DFT results

With TASK, we obtain for an O vacancy near the interface of amorphous Y2O3 on amorphous SiO2 (4.3 Å into the amorphous SiO2 from interface 1, at a site bonded to 2 Si) (remark: one site in one model; a metastable level in HSE06; the same calculation in HSE06 missed its lab check) a +1/0 trap level above the valence band edge of amorphous Y2O3 of 0.42 eV.